First-principles data

formula & symmetry & case & functional & remark & result \\
\hline
MnCu$_{3}$ & Pm$\bar{3}$m & isolated Cr solute atom & DFT (r2SCAN) & it replaces Cu; with a chemical potential of 0.0 eV for the replaced atom & solution energy relative to the elemental solute 0.00 eV \\
2H-tungsten diselenide & - & interstitial Zn atom, growth conditions giving the lowest defect formation energy & r2SCAN+rVV10 with HSE06 band edges & further charges may be stable & ΔE$_{f}$(q = +2) with the Fermi energy at the VBM 1.64 eV; ΔE$_{f}$(q = +1) with the Fermi energy at the VBM 2.09 eV; ΔE$_{f}$(q = 0) with the Fermi energy at the VBM 2.88 eV \\
hexagonal lanthanum phosphate & - & (21$\bar{3}$0)-oriented surface, O (out of LaPO$_{6}$) termination above O, half a layer of La$_{2}$P$_{2}$O$_{2}$, O, LaPO$_{5}$ (out of LaPO$_{6}$) and O, from the bulk band edges & DFT (r2SCAN) & - & E$_{vac}$ − E$_{VBM}$ 7.56 eV \\
Sr2YbReO6 & Fm-3m & (311) surface, ending in SrO (out of SrO2) over O and, on the other side, ending in O (out of SrO2) over Re & DFT (r2SCAN) & - & averaged surface energy E$_{surf}$ 1.15 J m⁻²; average isotropic surface stress (positive = tensile) 0.9 N/m \\